Calculated properties

HSE12s run on PdRb2F5 (P4/mmm, #123), at 2.5 GPa finished: volume = 17.9 Å³/atom
r²SCAN+rVV10 run on CoK2F2Br2 (C2/m, #12), under biaxial strain of +1% in the (001) plane finished: volume = 22.1 Å³/atom
DFT-LDA run on Sn2ZnY (P4/nmm, #129), under biaxial strain of +1% in the (001) plane finished: density of states within about 0.2 eV of the Fermi level = 0.402 states/eV per atom, energy relative to the unstrained cell = 1.987 meV/atom, mean in-plane stress, positive in tension = 1.465 GPa
vdW-DF3-opt2 run on TaYN2O (Pmc21, #26) finished: hole mass (harmonic mean over directions) = 0.670 m_e
HISS run on Sn2YMg (P4/mmm, #123) finished: volume = 24.5 Å³/atom
GGA-PBEsol run on TaNiSi (F-43m) (remark: doubtful: two programs disagree under PBEsol) finished: phonon-limited resistivity at 300 K = 60.8 μΩ cm
GGA-PBEsol run on orthorhombic perovskite barium metatitanate, shear strain of +3.38% between the [100] and [001] directions finished: static permittivity = 51.5; vs experimental value: unstrained BaTiO3 (orthorhombic, Amm2): static permittivity = 800 (213 to 268 K, approximate, below 1e8 Hz)
r²SCAN run on magnesium hexafluorostannate (R-3, #148) finished: energy of formation = -2.79 eV/atom
r²SCAN run on Sr2Ag6Al3Ga (P-6m2) finished: energy of formation = -0.23 eV/atom
SevenNet-0 (machine-learned potential) run on SnAg2GeCl6 (R3, #146) finished: energy of formation = -0.81 eV/atom
optB86b-vdW run on GeSi3 (R-3, #148), +1% strain along the [0001] axis, no transverse cell relaxation finished: density of states within about 0.2 eV of the Fermi level = 0.093 states/eV per atom
MVS run on V3B4 (Immm, #71), constrained to the Mo3B4 lattice finished: computed band gap = 0.00 eV
r²SCAN run on RbBrF (I4/mmm, #139) finished: mean electron mass = 1.25 m_e
r²SCAN run on Sn2ZnPbSe4 (Pmmm, #47) finished: energy of formation = -0.46 eV/atom
SCAN run on Y3MgN (Pm-3m, #221), under biaxial strain of +3% in the (001) plane finished: energy relative to the unstrained cell = 13.36 meV/atom, mean in-plane stress, positive in tension = 3.114 GPa
PET-OMat-S (machine-learned potential) run on InAl2P2N (I-4m2) finished: bulk modulus = 92 GPa